First-principles data

| crystal | system | method | remark | log10 θeq of the intact molecule at 250 °C, neglecting reactions |
|---|---|---|---|---|
| amorphous SiO2 with 4.1 OH per nm² | HfCl4 adsorbed on a full inhibitor layer of dichlorodimethylsilane (bound by SiMe2Cl2 + H* → SiC2H6Cl* + HCl; 2.8 per nm²), 1.45 nm² cell, gas at 10 Pa | transition-state theory on rev-vdW-DF2//r2SCAN+rVV10 | not checked against measurements; one patch of a glass that a learned potential made; the slab has a lower form; with estimated vibrations | -9.9 |